gas-phase ion-pair formation e⁻ + ZnCpEt → ZnEt⁺ + Cp⁻ + e⁻; ωB97M-V//ωB97X-D3(BJ) (remark: not checked against measurements); minimum energy thermochemically required for the reaction at 0 K 8.25 eV
the gas-phase ion-pair formation e⁻ + ScOF → ScF⁺ + O⁻ + e⁻; CCSD(T)//ωB97X-D3(BJ) (remark: not checked against measurements); minimum energy thermochemically required for the reaction at 0 K 12.04 eV